Calculated properties

Task: estimate the DFT (r2SCAN) result for SnSi5 (space group P21/m).
Answer: unit cell dimension a 5.624 Å, cell length b 3.970 Å, lattice parameter c 11.94 Å, ρ<sub>calc</sub> 3.228 g/cm^3, average distance from each atom to its closest neighbor 2.384 Å and lattice parameter β (conventional cell) 90.06 degrees

Task: estimate the DFT (PBE) result for InGaScAlO6 (space group Cm).
Answer: unit cell dimension a 12.99 Å, cell length b 3.200 Å, lattice parameter c 6.007 Å, ρ<sub>calc</sub> 4.791 g/cm^3, average distance from each atom to its closest neighbor 1.882 Å and lattice parameter β (conventional cell) 101.9 degrees

Q: What does PBE+U give for Al<sub>6</sub>GdHo (space group P6<sub>3</sub>/mmc)?
A: The unit cell dimension a is 6.132 Å and the lattice parameter c is 9.588 Å.

Q: What does DFT (PBEsol) give for MgZnSeTe (space group P3m1)?
A: The unit cell dimension a is 4.262 Å, the lattice parameter c is 6.934 Å, the ρ<sub>calc</sub> is 4.510 g/cm^3 and the average distance from each atom to its closest neighbor is 2.526 Å.

Q: What does PBE+U give for CaMn2B2O6 (space group I4/mcm)?
A: The unit cell dimension a is 9.421 Å and the lattice parameter c is 6.255 Å.

Task: estimate the DFT (PBE) result for Zr<sub>2</sub>SrBaO<sub>6</sub> (space group Imm2).
Answer: unit cell dimension a 5.934 Å, cell length b 8.348 Å, lattice parameter c 5.940 Å, ρ<sub>calc</sub> 5.682 g/cm^3 and average distance from each atom to its closest neighbor 2.219 Å

Task: estimate the DFT (r2SCAN) result for CoNi2B3 (space group C2/m) (at 3 GPa).
Answer: unit cell dimension a 7.222 Å, cell length b 2.890 Å, lattice parameter c 8.883 Å, ρ<sub>calc</sub> 7.479 g/cm^3, average distance from each atom to its closest neighbor 1.922 Å and minimum first-shell distance around B 1.772 Å

Task: estimate the r²SCAN+D3(BJ) result for As4S3Te3 (space group C2/m) (at 3 GPa).
Answer: unit cell dimension a 19.04 Å, cell length b 3.792 Å, lattice parameter c 6.414 Å, ρ<sub>calc</sub> 5.606 g/cm^3, average distance from each atom to its closest neighbor 2.553 Å and As-site bond distance averaged over the first neighbor shell 2.644 Å

Task: estimate the PBE+D3(BJ) result for AlB5P6 (space group Amm2).
Answer: unit cell dimension a 6.824 Å, cell length b 3.283 Å, lattice parameter c 17.51 Å, ρ<sub>calc</sub> 2.259 g/cm^3 and average distance from each atom to its closest neighbor 1.884 Å

Q: What does DFT (r2SCAN) give for alpha-cesium lead bromide?
A: The unit cell dimension a is 5.944 Å, the ρ<sub>calc</sub> is 4.586 g/cm^3 and the average distance from each atom to its closest neighbor is 3.218 Å.
As measured, CsPbBr3 (Pm-3m) has a = 5.874 Å (perovskite, high-temperature form). As measured, CsPbBr3 (orthorhombic, Pnma) has a density of 4.86 g/cm³.

Q: What does DFT (PBE) give for Fe5Hg3Ge2 (space group Cmcm)?
A: The unit cell dimension a is 4.110 Å, the cell length b is 12.32 Å and the lattice parameter c is 12.73 Å.

Task: estimate the DFT (PBEsol) result for GaInNSb (space group P3m1) (-3% (0001) biaxial strain).
Answer: unit cell dimension a 3.754 Å, lattice parameter c 6.787 Å, ρ<sub>calc</sub> 6.420 g/cm^3, average distance from each atom to its closest neighbor 2.167 Å, minimum first-shell distance around Sb 2.573 Å and longest Sb–neighbour distance in the first coordination sphere 2.899 Å